First-principles data

- wurtzite GaN with 50% Y on the cation sublattice, zero external stress, random alloy modelled by one Ga24Y24N48 SQS: HSE (remark: this method missed its lab check) computed band-gap energy (counting any defect levels) 2.96 eV
- tetragonal (P42/nmc) ZrO2 with La on 12.5% of the cation sites and compensating vacancies on 3.12% of the O sites, clamped to the polar phase's (111) plane at -2% biaxial strain, in its own lowest orientation, one quasi-random Zr28La4O62 cell: r²SCAN+rVV10 (remark: not checked against measurements; the tetragonal cell is distorted, and is tetragonal only on average) computed band-gap energy (counting any defect levels) 4.33 eV
- Gd-doped layered hexagonal Al0.75Sc0.25N (12.5% of cation sites, layers held flat), zero external stress, random alloy modelled by one Al30Sc12Gd6N48 SQS: HSE06 on r²SCAN+rVV10 geometries (remark: this method missed its lab check; 4f levels left out) computed band-gap energy (counting any defect levels) 2.53 eV
- P21/c monoclinic phase of HfO2 with Bi dopants at 12.5% of cation sites and charge-neutralizing O vacancies at 3.12% of sites, zero external stress, random alloy modelled by one Hf28Bi4O62 SQS: HSE06 on r²SCAN+rVV10 geometries (remark: not checked against measurements) computed band-gap energy (counting any defect levels) 3.63 eV
- Mg-doped polar orthorhombic HfO2 (Pca2₁) with Mg on 3.12% of cation sites and charge-compensating vacancies on 1.56% of O sites, (001) thin film under 0% biaxial strain, one quasirandom Hf31MgO63 supercell: HSE06 on r²SCAN+rVV10 geometries (remark: not checked against measurements) computed band-gap energy (counting any defect levels) 5.37 eV
- ZrO2, tetragonal, S.G. P42/nmc, cation sites 3.12% Sr and 3.12% Mo, zero external stress, random alloy modelled by one Zr30SrMoO64 SQS: HSE (remark: not checked against measurements) computed band-gap energy (counting any defect levels) 3.99 eV
- rutile phase of TiO2, pseudomorphic (101) layer, equibiaxial strain -2%, crystal symmetry P21/c: DD-PBE0 on r²SCAN+rVV10 geometries (remark: not checked against measurements) computed band-gap energy 3.00 eV
- orthorhombic antipolar HfO2 (space group No. 61, Pbca) containing lead on 9.38% of its cation sites and charge-balancing oxygen vacancies on 4.69% of its O sites, zero external stress, random alloy modelled by one Hf29Pb3O61 SQS: r²SCAN (remark: not checked against measurements) computed band-gap energy (counting any defect levels) 3.27 eV
- layered hexagonal (held flat) AlN with Yb on 16.7% of the cation sites, stress-free, one quasi-random Al40Yb8N48 cell: LDA (remark: the same calculation in HSE06 missed its lab check; 4f levels left out) computed band-gap energy (counting any defect levels) 2.24 eV
- zinc-substituted zincblende Al0.75Sc0.25N with a cation-site dopant fraction of 18.8% balanced by vacancies at 6.25% of the nitrogen positions, zero external stress, random alloy modelled by one Al27Sc12Zn9N45 SQS: HSE06 on r²SCAN+rVV10 geometries (remark: this method missed its lab check) computed band-gap energy (counting any defect levels) 1.82 eV
- P21/c monoclinic phase of HfO2 with Gd dopants at 12.5% of cation sites and charge-neutralizing O vacancies at 3.12% of sites, film constrained in plane to the (001) net of the polar phase, biaxially strained by +2%, own lowest-energy orientation, alloy modeled by one Hf28Gd4O62 SQS: HSE06 on r²SCAN+rVV10 geometries (remark: not checked against measurements; 4f levels left out) computed band-gap energy (counting any defect levels) 5.31 eV
- 180° domain boundary on (31-40) in wurtzite AlP, IDB*, kink density 1 per 3.5 cells, wall displacement via kink migration, εxx = εyy = +3% with z along the polar axis: HSE06 on r²SCAN+rVV10 geometries (remark: not checked against measurements; small changes of the gap are unreliable) computed band-gap energy (of a single domain, on the supercell's k-mesh) 2.40 eV, computed band-gap energy (with the walls, on the supercell's k-mesh) 2.33 eV, valence-band edge shift with respect to the single domain 0.07 eV, CBM relative to the single-domain CBM -0.01 eV
- scandium-doped wurtzite AlN, 16.7% of cation sites, column-ordered along the c direction, fully relaxed Al40Sc8N48 supercell: r²SCAN (remark: the same calculation in HSE06 missed its lab check) computed band-gap energy (counting any defect levels) 3.99 eV
- wurtzite Al0.75Sc0.25N with 8.33% La on the cation sublattice, (0001) thin film under -3% biaxial strain, one quasirandom Al32Sc12La4N48 supercell: r²SCAN+rVV10 (remark: the same calculation in HSE06 missed its lab check) computed band-gap energy (counting any defect levels) 2.98 eV
- Ba-doped Pbcn HfO2 (3.12 cat.% Ba) with compensating O vacancies on 1.56% of O sites, film constrained in plane to the (001) net of the polar phase, biaxially strained by -1%, own lowest-energy orientation, alloy modeled by one Hf31BaO63 SQS: HSE06 on r²SCAN+rVV10 geometries (remark: not checked against measurements) computed band-gap energy (counting any defect levels) 5.64 eV
- O-deficient, N-doped monoclinic HfO2 (P21/c), 9.38% of anion sites holding N and 4.69% of O sites empty for charge neutrality, fully relaxed Hf32O55N6 supercell: HSE06 on r²SCAN+rVV10 geometries (remark: not checked against measurements) computed band-gap energy (counting any defect levels) 4.68 eV